We ran r2SCAN meta-GGA on AgMg3(CO3)4 (space group C2, No. 5) (600 K) and found that its κL,a is 2.2 W/m-K, its κph ∥ b is 1.9 W/m-K and its lattice thermal conductivity along [001] is 2.5 W/m-K. We ran r2SCAN meta-GGA on KGeON (space group Pca21, No. 29) (600 K) and found that its κL,a is 2.3 W/m-K, its κph ∥ b is 1.1 W/m-K and its lattice thermal conductivity along [001] is 3.2 W/m-K. We ran r2SCAN meta-GGA on Ba3Sr2Si2N6 (space group C2/c, No. 15) (600 K) and found that its κL,a is 1.4 W/m-K, its κph ∥ b is 1.1 W/m-K and its lattice thermal conductivity along [001] is 1.2 W/m-K. When RuAsP (space group Pmn21, No. 31) (600 K) is calculated with r2SCAN meta-GGA, the κL,a is 16 W/m-K, the κph ∥ b is 14 W/m-K and the lattice thermal conductivity along [001] is 16 W/m-K. When VWSe2S2 (space group P-6m2, No. 187) (600 K) is calculated with r2SCAN+rVV10, the κL,a is 39 W/m-K, the κph ∥ b is 39 W/m-K and the lattice thermal conductivity along [001] is 0.90 W/m-K. When hexagonal LaPO4 (600 K) is calculated with r2SCAN meta-GGA, the lattice component of thermal conductivity (κl) is 2.2 W/m-K, the lattice thermal conductivity κl in the absence of isotopic disorder is 2.2 W/m-K, the phonon thermal conductivity for a grain size of 100 nm is 1.9 W/m-K, the lattice contribution to the thermal diffusivity is 1.0 mm²/s, the volumetric specific heat at constant volume is 2.22 MJ/(m³ K) and the specific-heat-weighted anharmonic phonon linewidth in percent of frequency is 3.7. We ran r2SCAN meta-GGA on Ta2Ru3Sn2 (space group R3m, No. 160) (600 K) and found that its κL,a is 5.2 W/m-K, its κph ∥ b is 5.2 W/m-K and its lattice thermal conductivity along [001] is 5.1 W/m-K. When NiGeF6 (space group P-31c, No. 163) (600 K) is calculated with r2SCAN+U, the κL,a is 3.9 W/m-K, the κph ∥ b is 3.9 W/m-K and the lattice thermal conductivity along [001] is 5.0 W/m-K. We ran r2SCAN+U on FeIn2O4 (space group I41/amd, No. 141) (600 K) and found that its κL,a is 4.8 W/m-K, its κph ∥ b is 4.8 W/m-K and its lattice thermal conductivity along [001] is 4.9 W/m-K. When delafossite AgInO2 (300 K) is calculated with r2SCAN meta-GGA, the lattice component of thermal conductivity (κl) is 21 W/m-K, the lattice thermal conductivity κl in the absence of isotopic disorder is 21 W/m-K, the phonon thermal conductivity for a grain size of 100 nm is 11 W/m-K, the lattice contribution to the thermal diffusivity is 9.2 mm²/s, the volumetric specific heat at constant volume is 2.31 MJ/(m³ K) and the specific-heat-weighted anharmonic phonon linewidth in percent of frequency is 3.0. We ran r2SCAN meta-GGA on MgNb2O6 (space group P21/c, No. 14) (300 K) and found that its κL,a is 6.2 W/m-K, its κph ∥ b is 4.3 W/m-K and its lattice thermal conductivity along [001] is 5.1 W/m-K. When Al5P3Se3 (space group Pmm2, No. 25) (300 K) is calculated with r2SCAN meta-GGA, the lattice component of thermal conductivity (κl) is 16 W/m-K, the lattice thermal conductivity κl in the absence of isotopic disorder is 17 W/m-K, the phonon thermal conductivity for a grain size of 100 nm is 8.3 W/m-K, the lattice contribution to the thermal diffusivity is 10 mm²/s, the volumetric specific heat at constant volume is 1.57 MJ/(m³ K) and the specific-heat-weighted anharmonic phonon linewidth in percent of frequency is 0.49.